{"formula": "3-hexyne adsorbed on β-Si3N4(0001) with 6.0 NH2 and 6.0 NH per nm²", "case": "undissociated, 0.67 molecules/nm²", "xc": "r2SCAN+rVV10", "deformation energy of the surface [eV]": 0.01, "deformation energy of the adsorbate [eV]": 0.01, "interaction energy of the deformed adsorbate and surface [eV]": -0.55, "nonlocal dispersion term of the adsorption energy [eV]": -0.31}
{"formula": "bare W(110) versus amorphous Si3N4 with 4.3 NH2 and 4.3 NH per nm²", "case": "initial uptake of methoxo(methyl)bis(methylcyclopentadienyl)hafnium after the inhibitor acetic acid (100 Pa; a full layer wherever it stays), precursor at 10 Pa", "xc": "transition-state theory on rev-vdW-DF2//r2SCAN+rVV10 (no better than guessing on published processes)", "remark": "this method missed its lab check on sticking probabilities; first steps on ideal surfaces, not a film's selectivity; one patch of a glass that a learned potential made; the slab has a lower form; this approach missed its lab check on selectivity; uptake on Si3N4 may be too low; uptake on W(110) is rough", "log10 of the uptake rate on W(110) over that on Si3N4 (150 °C)": -28.8, "log10 of the uptake rate on W(110) over that on Si3N4 (250 °C)": -23.2, "log10 of the uptake rate on W(110) over that on Si3N4 (350 °C)": -19.3}
{"formula": "homogeneous gas reaction in which RhH(CO)4 and Al(CH3)3 swap ligands to yield Rh(CH3)(CO)4 and AlH(CH3)2", "xc": "ωB97X-D3(BJ)", "Rh-C distance (new bond in the first product) [Å]": 2.13, "Rh-C Mayer bond order (new bond in the first product)": 0.88, "Hirshfeld charge on the Rh in the first product [e]": 0.21, "Al-H distance (new bond in the second product) [Å]": 1.59, "Al-H Mayer bond order (new bond in the second product)": 0.94, "Hirshfeld charge on the Al in the second product [e]": 0.55}
{"formula": "zinc-blende GeSi", "case": "Pt dopant on a Si site, ordered model, charge q = 0, n_def = 1×10²⁰ cm⁻³", "xc": "PBEsol (partly with r2SCAN force constants) + T-matrix and Boltzmann transport", "remark": "the same calculation in r2SCAN missed its lab check; may not be converged in the phonon mesh; rough, as its electronic state depends on the k-points; the real, disordered material conducts heat much less well; rough, as an atom is too loosely held to be harmonic; the force constants are rough", "reduction of the lattice thermal conductivity at 300 K [%]": 84, "added thermal resistivity at 300 K [m K/kW]": 49}
{"formula": "low-density non-crystalline InGaZnO4 (mass density 4.75 g/cm³)", "case": "O atom (bonded to 1 In and 3 Zn; 3.34 Å from the defect) at interstitial H (charge -1; as a hydroxyl; nearest metals In at 2.6 Å, Zn at 2.7 Å, In at 2.7 Å, Ga at 3.0 Å and Ga at 3.1 Å)", "xc": "HSE06 on r2SCAN geometries", "remark": "such values missed their lab check; a learned potential made the glass; metals trap two of the electrons, and in HSE06 such forms are almost never as stable as charge +1", "quadrupole coupling C_Q of ¹⁷O [MHz]": 3.62}
{"formula": "amorphous Ga2O3 (a-Ga2O3)", "case": "Ga atom (neighbours O at 1.92, 1.96, 1.97, 2.09, 2.14 and 2.17 Å; nearest metal Ga at 3.08 Å; 4.97 Å from the defect) at interstitial H (charge 0; as a hydroxyl; nearest metals Ga at 2.4 Å, Ga at 2.6 Å, Ga at 2.6 Å, Ga at 3.2 Å and Ga at 3.2 Å)", "xc": "HSE06 on r2SCAN geometries", "remark": "not checked against measurements; a learned potential made the glass; this method's Ga and In couplings were 30 to 70% too small in two measured radicals; the isotropic part lacks core polarization; this form is never the stable one in HSE06", "isotropic ⁶⁹Ga hyperfine coupling [MHz]": 224, "principal ⁶⁹Ga hyperfine value (smallest in size) [MHz]": 219, "principal ⁶⁹Ga hyperfine value (middle in size) [MHz]": 220, "principal ⁶⁹Ga hyperfine value (largest in size) [MHz]": 233}
{"formula": "bare tungsten(110)", "case": "reaction Hf(MeCp)2Me(OMe) → Hf(MeCp)2(OMe)* + Me* (Hf(MeCp)2Me(OMe) = methoxo(methyl)bis(methylcyclopentadienyl)hafnium) at a full inhibitor layer of trimethoxy(propyl)silane (bound by Si(nPr)(OMe)3 → SiC5H13O2* + CH2O* + ½ H2; 2.0 per nm²), less one molecule per cell,, supercell area 1.48 nm², p_gas = 10 Pa", "xc": "transition-state theory on r2SCAN+rVV10", "remark": "not checked against measurements; from a constrained structure, not a true saddle; other bonds change too; the reference layer relaxed to a lower form; with estimated vibrations", "log10 of the reverse rate constant in s⁻¹ (250 °C)": 10.3}
{"formula": "hydroxylated (101) surface of α-cristobalite SiO2, 4.9 OH nm⁻², all single silanols", "case": "reaction O-Hf(NEtMe)3* + NH3 → O-Hf(NH2)(NEtMe)2* + HNEtMe (co-reactant's ligand exchange; following O-H* + Hf(NEtMe)4 → O-Hf(NEtMe)3* + HNEtMe; the grafted Hf is bonded to one O and one OH of the surface), 1.63 nm² supercell", "xc": "HSE06-D3(BJ)//r2SCAN+rVV10", "remark": "not checked against measurements", "adsorption energy before reaction (negative if bound) [eV]": -0.76, "reaction energy (from the separated reactants to the separated products, at the best site found) [eV]": -0.09}
{"formula": "reaction H2O2 + Si(OH)3(OSiF3) → SiF3(OOH) + Si(OH)4 in aqueous solution", "case": "pure water as a continuum only, non-dissociated solutes at 1 mol/L", "xc": "r2SCAN-D4/SMD//B3LYP-D4", "remark": "checked against only a few measurements", "Gibbs energy of reaction at 25 °C [kJ/mol]": 38.2}
{"formula": "bare TiN(111), ending in Ti", "case": "0.93 nm² supercell", "xc": "rev-vdW-DF2//r2SCAN+rVV10", "remark": "its electronic state is in doubt", "work function [eV]": 4.70}
{"formula": "Al3Nb", "sg": "I4/mmm", "case": "(001) slab, outer planes as cut: Al2/AlNb/Al2/AlNb at depths of 0.0/2.2/4.3/6.5 Å, axes: 3.8 × 3.8 × 8.6 Å", "xc": "rev-vdW-DF2", "remark": "not checked against measurements", "work function [eV]": 4.4}
{"formula": "Si(001)-2×1 with H termination", "case": "neutral N atom on Si's site, cell area 2.36 nm²", "xc": "rev-vdW-DF2//r2SCAN+rVV10", "remark": "r2SCAN+rVV10 missed its lab check; includes a rearrangement of the surface; the dopant has lost some of that site's bonds", "segregation energy from the ninth atomic layer to the second atomic layer (negative if favourable) [eV]": -0.78}
{"formula": "a-Al2O3 with an OH site density of 7.2 sites/nm²", "case": "reaction BCl3 → BCl2* + Cl*, supercell area 1.11 nm², p_gas = 10 Pa", "xc": "transition-state theory on ωB97M-V//r2SCAN+rVV10", "remark": "r2SCAN+rVV10 missed its lab check on sticking probabilities; includes a surface proton's move; one patch of a glass that a learned potential made; other bonds change too; the product can fall back, so it assumes a further step that takes 1 s; the slab has a lower form", "log10 of the net rate per site in s⁻¹, ignoring competing reactions (150 °C)": -4.5, "log10 of the net rate per site in s⁻¹, ignoring competing reactions (250 °C)": -3.6, "log10 of the net rate per site in s⁻¹, ignoring competing reactions (350 °C)": -3.0, "log10 of the net rate per site in s⁻¹, ignoring competing reactions (450 °C)": -3.0}
{"formula": "gaseous SbCl2⁻", "case": "singlet, anion of: antimony dichloride", "xc": "ωB97X-D3(BJ)", "remark": "a ground state's spin is unsure", "Hirshfeld charge on the Sb atom [e]": -0.27, "Hirshfeld charge on each Cl atom [e]": -0.37}
{"formula": "bcc-Mo(110)/rs-TaN(111)/bcc-Mo(110) with an Ta-terminated, 11-atomic-layer TaN film", "case": "bottom-up layer order, 6:5:6 surface meshes in the common cell, largest strain 0.9%, in-plane misorientation of close-packed rows 19° between layers 1 and 2 and 19° between layers 2 and 3", "xc": "DFT-r2SCAN", "remark": "an idealized interface", "net Bader charge per area of the lower Mo [e/nm²]": -1.9, "net Bader charge per area of the TaN [e/nm²]": 3.7, "net Bader charge per area of the upper Mo [e/nm²]": -1.9}
{"formula": "interstitial Mo in amorphous La2O3", "case": "total cell charge +1, mean over cells of the lowest-energy site", "xc": "DFT-r2SCAN", "remark": "a learned potential made the glass; charge or spin leaves the guest in some cells", "Bader charge of Mo [e]": 0.94, "net spin moment [μB]": 3}